DFT results

Task: estimate the GGA-PBEsol result for Pt₂Co₂SiPd₃ in #6.
Answer: ΔH_f -0.1 eV/atom